DFT results

According to mBEEF, a neutral indium-on-titanium antisite defect (site 4 of 4) in Bi1 In1 Ti6 [Amm2] (32-atom cell, from the pure elements) (remark: doubtful: it includes the strain energy of another functional's geometry) has a defect formation energy of 0.18 eV.
According to r2SCAN meta-GGA, a neutral Ni-on-Si antisite (next to 3 Ni, 1 Ru and 6 Si) in RuPtNi2Si8 [P-1] (36-atom cell, from the pure elements) has a defect formation energy of -0.02 eV.